DFT results

When a neutral W monovacancy (next to 6 Te) in STeW (P$\bar{6}$m2, no. 187) (36 atoms per supercell, pure elements as reference) is calculated with r2SCAN+rVV10, the formation energy is 2.4 eV.

We ran r2SCAN+D3(BJ) on a neutral Ag monovacancy in Ag$_{3}$Cd (P6$_{3}$/mmc, no. 194) (supercell of 24 atoms, under silver-rich conditions) (remark: doubtful: it includes the strain energy of another functional's geometry) and found that its formation energy is 0.8 eV.

When neutral antisite Te on the Se sublattice (site 5 of 5) in Cd$_{6}$Se$_{5}$Te (P3m1, no. 156) (36 atoms per supercell, pure elements as reference) is calculated with optB86b-vdW (remark: doubtful: it includes the strain energy of another functional's geometry), the formation energy is 0.5 eV.

We ran DFT-LDA on neutral Cu in an interstitial position in AlBSb$_{2}$ (R3m, no. 160) (28 atoms per supercell, pure elements as reference) (remark: doubtful: it includes the strain energy of another functional's geometry) and found that its formation energy is 1.4 eV.

When a neutral Ni monovacancy in Al$_{2}$CoNi (P4/mmm, no. 123) (32 atoms per supercell, pure elements as reference) is calculated with GGA-PBE, the formation energy is 1.1 eV.

When a neutral Ge vacancy (site 2 of 2) in Ge5SiN8 (I-4) (28-atom cell, from the pure elements) is calculated with PET-OMat-S (machine-learned potential), the formation energy is 7.7 eV.

We ran r²SCAN on a neutral Ge monovacancy in GeMgO$_{6}$Ti$_{2}$ (R3, no. 146) (40 atoms per supercell, pure elements as reference) (remark: doubtful: it includes the strain energy of another functional's geometry) and found that its formation energy is -1.3 eV.

We ran GGA-PBE on neutral interstitial P in Al$_{3}$AsGa$_{3}$P$_{5}$ (P1, no. 1) (24 atoms per supercell, pure elements as reference) and found that its formation energy is 3.3 eV.

When neutral H in an interstitial position in Ba$_{2}$O$_{6}$TiZr (P4mm, no. 99) (30 atoms per supercell, pure elements as reference) is calculated with GGA-PBE, the formation energy is 1.3 eV.

We ran SevenNet-0 (machine-learned potential) on a neutral Li monovacancy in Al$_{2}$LiNi (Fm$\bar{3}$m, no. 225) (32 atoms per supercell, pure elements as reference) and found that its formation energy is 0.3 eV.

We ran GGA-PBEsol on a neutral O monovacancy in CdGa$_{2}$O$_{4}$ spinel (28 atoms per supercell, pure elements as reference) and found that its formation energy is 3.9 eV.

We ran GGA-PBEsol on a neutral Si monovacancy (site 5 of 6) in Ge$_{2}$Si$_{3}$ (R3m, no. 160) (supercell of 40 atoms, under silicon-rich conditions) (remark: doubtful: it includes the strain energy of another functional's geometry) and found that its formation energy is 2.5 eV.